First-principles data

DFT (PBEsol) run on tetragonal Gd2MoO2 (I4/mmm, no. 139), +2% uniaxial strain along [001] finished: mean transverse strain = -0.553 %
DFT (PBEsol) run on tetragonal HfFeNi6 (P4/mmm, no. 123), -1% uniaxial strain along [001] finished: mean transverse strain = 0.383 %
r2SCAN meta-GGA run on rhombohedral Ti2CuAl2 (R3m, no. 160), -2% uniaxial strain along [0001] finished: mean transverse strain = 0.459 %
DFT (PBEsol) run on tetragonal MnAl (manganese aluminum) (P4/mmm, no. 123), -1.5% uniaxial strain along [110] finished: mean transverse strain = 0.604 %
r²SCAN+D3(BJ) run on 1T-NbS2 (P-3m1), -1.2% uniaxial strain along [1-100] finished: mean transverse strain = 0.242 %
r2SCAN meta-GGA run on Pd6BiAs (R-3m), -0.75% uniaxial strain along [0001] finished: mean transverse strain = 0.229 %
r2SCAN meta-GGA run on Zr2WTi2C5 (R3m), +1% uniaxial strain along [0001] finished: mean transverse strain = -0.223 %
DFT (PBEsol) run on tetragonal BaCdAsF (P4/nmm, no. 129), +1.5% uniaxial strain along [001] finished: mean transverse strain = -0.390 %
r2SCAN meta-GGA run on YCoIn5 (P4/mmm), +0.8% uniaxial strain along [001] finished: mean transverse strain = -0.212 %
HSE06 hybrid DFT run on Mg2HfGeO6 (R3), +2.4% uniaxial strain along [0001] finished: mean transverse strain = -0.404 %
DFT (PBEsol) run on Sm2CrMoO8 (I-4m2), +3% uniaxial strain along [001] finished: mean transverse strain = -0.824 %
r2SCAN meta-GGA run on rhombohedral Y4Zn3Ga (R-3m, no. 166), +1.2% uniaxial strain along [1-100] finished: mean transverse strain = -0.277 %
r2SCAN meta-GGA run on tetragonal Ba2CdN2 (I4/mmm, no. 139), +0.5% uniaxial strain along [110] finished: mean transverse strain = -0.098 %
r²SCAN+rVV10 run on tetragonal WSbBi (I4/mmm, no. 139), +0.8% uniaxial strain along [001] finished: mean transverse strain = -0.092 %
HSE06 hybrid DFT run on tetragonal BeCd3S4 (I-42m, no. 121), -1% uniaxial strain along [110] finished: mean transverse strain = 0.327 %
r2SCAN meta-GGA run on trigonal Mo3Co2NiSi3 (P3m1, no. 156), +2% uniaxial strain along [1-100] finished: mean transverse strain = -0.814 %
r2SCAN meta-GGA run on rhombohedral Zr4Ru2NiGa (R-3m, no. 166), +0.8% uniaxial strain along [0001] finished: mean transverse strain = -0.302 %
HSE06+D3 run on trigonal Mo2W2S7Te (P3m1, no. 156), -0.8% uniaxial strain along [11-20] finished: mean transverse strain = 0.169 %
DFT (PBEsol) run on rhombohedral Cs4CrGeBr12 (R-3m, no. 166), +3% uniaxial strain along [0001] finished: mean transverse strain = -0.543 %
r2SCAN meta-GGA run on trigonal In3As2Sb (P-3m1, no. 164), +2.4% uniaxial strain along [0001] finished: mean transverse strain = -0.691 %
r2SCAN meta-GGA run on trigonal Si5Ge6C (P3m1, no. 156), +0.75% uniaxial strain along [0001] finished: mean transverse strain = -0.125 %
HSE06 hybrid DFT run on KRhSe2 (R-3m), +2% uniaxial strain along [0001] finished: mean transverse strain = -0.376 %
r2SCAN meta-GGA run on tetragonal TiRh4ZnCdAl (P4mm, no. 99), +2% uniaxial strain along [001] finished: mean transverse strain = -0.712 %
r2SCAN meta-GGA run on tetragonal Hf2Ge (I4/mcm, no. 140), -3% uniaxial strain along [110] finished: mean transverse strain = 0.759 %
DFT (PBEsol) run on L10 MnGa, +3% uniaxial strain along [110] (remark: not the ground state) finished: mean transverse strain = -1.252 %
r2SCAN meta-GGA run on hexagonal Sc6RuTe2 (P-62m, no. 189), -1.5% uniaxial strain along [1-100] finished: mean transverse strain = 0.854 %
HSE06 hybrid DFT run on tetragonal calcium titanate perovskite, -2.25% uniaxial strain along [001] finished: mean transverse strain = 0.711 %
HSE06 hybrid DFT run on rhombohedral Mg3Hg4Se2Te5 (R3m, no. 160), +0.8% uniaxial strain along [0001] finished: mean transverse strain = -0.210 %
HSE06 hybrid DFT run on tetragonal Nb2Co2SiGe (P-4m2, no. 115), -2.4% uniaxial strain along [001] finished: mean transverse strain = 0.648 %
r2SCAN meta-GGA run on tetragonal CaPt2AlSn (P4/nmm, no. 129), -1% uniaxial strain along [110] finished: mean transverse strain = 0.468 %
DFT (PBEsol) run on tetragonal NpNi2Ge2 (P4/mmm, no. 123), +0.5% uniaxial strain along [001] (remark: doubtful: the reference from which the result counts may be unsound) finished: mean transverse strain = -0.229 %
r²SCAN+D3(BJ) run on hexagonal NbMo2Se4Te2 (P-6m2, no. 187), -0.8% uniaxial strain along [11-20] finished: mean transverse strain = 0.239 %